Compound & System & Method & Remark & Result \\
\hline
AlH(CH3)Cl adsorbed on an aluminum-terminated γ-TiAl(110) slab & - & rev-vdW-DF2 & - & ΔE_ZPE upon adsorption 0.03 eV; q_ads (Bader) -1.03 e; work function change upon adsorption at one adsorbate per 1.37 nm² 0.27 eV; upper end of the adsorbate's harmonic vibrational spectrum 3004 cm⁻¹ \\
SiHI3 adsorbed on the Si-terminated TiSi(210) surface (b < c < a) & - & rev-vdW-DF2 & an adsorbate has partly split; some starts fell apart, so it may be short-lived & ΔE_ZPE upon adsorption -0.02 eV; q_ads (Bader) -1.08 e; work function change upon adsorption at one adsorbate per 0.97 nm² 0.07 eV; upper end of the adsorbate's harmonic vibrational spectrum 2086 cm⁻¹ \\
CO2 adsorbed on the Pt (111) facet & - & rev-vdW-DF2 & - & ΔE_ZPE upon adsorption 0.01 eV; q_ads (Bader) -0.03 e; work function change upon adsorption at one adsorbate per 1.29 nm² -0.07 eV; upper end of the adsorbate's harmonic vibrational spectrum 2325 cm⁻¹ \\
CoCl2 on Si-terminated CoSi2(111) & - & rev-vdW-DF2 & - & ΔE_ZPE upon adsorption 0.03 eV; q_ads (Bader) -1.14 e; work function change upon adsorption at one adsorbate per 1.12 nm² 0.08 eV; upper end of the adsorbate's harmonic vibrational spectrum 293 cm⁻¹ \\
SiH3OC(CH3)(CHC(CH3)(O)) on Mo(111) & - & rev-vdW-DF2 & a lower, chelated state may have been missed & ΔE_ZPE upon adsorption -0.17 eV; q_ads (Bader) -1.64 e; work function change upon adsorption at one adsorbate per 1.2 nm² -0.25 eV; upper end of the adsorbate's harmonic vibrational spectrum 3063 cm⁻¹ \\
PtCl2(CO)2(ads) on PtSi(011) (b < a < c setting) with outermost Si layer & - & rev-vdW-DF2 & a pose with a barely broken bond is lower; some starts fell apart, so it may be short-lived & ΔE_ZPE upon adsorption -0.02 eV; q_ads (Bader) -1.35 e; work function change upon adsorption at one adsorbate per 1.58 nm² 0.31 eV; upper end of the adsorbate's harmonic vibrational spectrum 2069 cm⁻¹ \\
PH3 adsorbed on Ru(0001) & - & rev-vdW-DF2 & some starts fell apart, so it may be short-lived & ΔE_ZPE upon adsorption 0.09 eV; q_ads (Bader) 0.15 e; work function change upon adsorption at one adsorbate per 1.02 nm² -0.61 eV; upper end of the adsorbate's harmonic vibrational spectrum 2320 cm⁻¹ \\
NO adsorbed on the (010) surface of NiSi with mixed Ni/Si termination (lattice parameters b < a < c) & - & rev-vdW-DF2 & - & ΔE_ZPE upon adsorption 0.06 eV; q_ads (Bader) -1.91 e; work function change upon adsorption at one adsorbate per 1.16 nm² 0.10 eV; upper end of the adsorbate's harmonic vibrational spectrum 798 cm⁻¹ \\
SiCl2 on Si-terminated TaSi2(10-12) & - & rev-vdW-DF2 & - & ΔE_ZPE upon adsorption 0.04 eV; q_ads (Bader) -0.22 e; work function change upon adsorption at one adsorbate per 1.53 nm² 0.14 eV; upper end of the adsorbate's harmonic vibrational spectrum 516 cm⁻¹ \\
Mo(N(CH3)2)4 adsorbed on Si-terminated hexagonal MoSi2(10-11) & - & rev-vdW-DF2 & - & ΔE_ZPE upon adsorption 0.21 eV; q_ads (Bader) -0.71 e; work function change upon adsorption at one adsorbate per 1.78 nm² -1.39 eV; upper end of the adsorbate's harmonic vibrational spectrum 3056 cm⁻¹ \\
cyclo[CH2CH2CH2CHCH]* on Co(0001) & - & rev-vdW-DF2 & - & ΔE_ZPE upon adsorption -0.04 eV; q_ads (Bader) -0.37 e; work function change upon adsorption at one adsorbate per 0.85 nm² -0.99 eV; upper end of the adsorbate's harmonic vibrational spectrum 2999 cm⁻¹ \\
Ru(dmbd)(CO)3 adsorbed on Ru/Si-terminated CsCl-type RuSi(110) & dmbd: 2,3-dimethylbutadiene & rev-vdW-DF2 & - & ΔE_ZPE upon adsorption -0.03 eV; q_ads (Bader) 0.05 e; work function change upon adsorption at one adsorbate per 1.7 nm² -0.39 eV; upper end of the adsorbate's harmonic vibrational spectrum 3094 cm⁻¹ \\